DFT results

cobalt (Co) (P6/mmm, no. 191)
functional: PBEsol+SOC
density of states within about 0.2 eV of the Fermi energy: 0.741 states/eV per atom
maximum site-projected spin moment: 1.642 μ_B
largest single-atom μ$_{orb}$ (magnitude): 0.057 μ_B
experiment: Co (P63/mmc): ordered moment = 1.72 μB (for Co, 0 K, neutron diffraction)

Mo$_3$Se$_7$TaTe (Cm, no. 8), neutral $\mathrm{V_{Mo}}$ defect (next to 6 Se), 24-atom supercell, elemental reference states
functional: r2SCAN+rVV10
formation energy: 4.2 eV